First-principles data

YInCO (R$\bar{3}$m) / HSE12 / theoretical band gap: 1.54 eV